Simulation summary

CsPd3Bi2 (P-3m1, #164) | a learned potential, harmonic, on a structure that the potential relaxed and DFT didn't | MLIP-predicted lowest ω_opt(Γ) (< 0 if imaginary): 52 cm^-1 | ω_max(Γ) (MLIP, no LO-TO splitting): 187 cm^-1 | MLIP-predicted frequency of the softest cell-doubling mode (negative for an unstable mode): -6 cm^-1 | most negative phonon frequency (MLIP, 0 if no imaginary modes): -6 cm^-1 | maximum phonon frequency (machine-learning potential): 187 cm^-1
Lu5ScGa10O24 (I-4c2) | a learned potential, harmonic, on a structure that the potential relaxed and DFT didn't | MLIP-predicted lowest ω_opt(Γ) (< 0 if imaginary): 85 cm^-1 | ω_max(Γ) (MLIP, no LO-TO splitting): 789 cm^-1 | MLIP-predicted frequency of the softest cell-doubling mode (negative for an unstable mode): 80 cm^-1 | most negative phonon frequency (MLIP, 0 if no imaginary modes): 0 cm^-1 | maximum phonon frequency (machine-learning potential): 789 cm^-1 | mean phonon frequency ⟨ω⟩ (MLIP): 376 cm^-1